First-principles data

1. alpha-VSr2O4 (I4/mmm, tetragonal), (100)-oriented surface, thickness t = 5.7 Å: GGA-PBEsol (remark: doubtful) work function 2.22 eV
2. Y3GeTe2 (C2/m), (010) surface, 19.0 Å film: AM05 work function 3.07 eV
3. InZn2Au2 (I4/mmm, tetragonal), (101)-oriented surface, thickness t = 10.7 Å: r2SCAN+D3(BJ)+SOC work function 4.27 eV
4. SnInCu6 (P-6m2, hexagonal), (11-20)-oriented surface, thickness t = 5.4 Å: HISS work function 4.45 eV
5. Cu2Y3Mg4, thin (001)-oriented layer, thickness ≈ 8 Å, indices referred to the ordered cell, Sc substituted for the outermost Y: GGA-PBEsol work function 3.33 eV
6. IrSc2Mg (P4/mmm, tetragonal), (110)-oriented surface, thickness t = 13.2 Å: TM work function 3.60 eV
7. TiTaNb2N4 (P4mm), (110) surface, 4.3 Å film: HSE work function 2.59 eV
8. RhCaAsF (P4/nmm, tetragonal), (101)-oriented surface, thickness t = 10.8 Å: HISS (remark: doubtful) work function 4.12 eV
9. ScVFe2 (P4/mmm), (110) surface, 6.2 Å film: WC (remark: doubtful) work function 3.58 eV
10. Ir8V (I4/mmm, tetragonal), (110)-oriented surface, thickness t = 11.4 Å: r²SCAN work function 5.32 eV
11. PtAs (P63/mmc, hexagonal), (10-10)-oriented surface, thickness t = 13.4 Å: HISS work function 5.05 eV
12. PdIn2 (Fm-3m), (111) surface, 14.7 Å film: TM work function 4.13 eV